Calculated properties

monoclinic Zn₂ZrTi₂SnO₁₀ [Cm] was studied in BLYP, where its calculated band gap equals 2.79 eV.

Within SOGGA, a (110)-oriented surface of tetragonal HfAuAg [P4/mmm] (9.9 Å film) (remark: doubtful: it includes the strain energy of another functional's geometry) is found to have a surface energy of 1.49 J/m².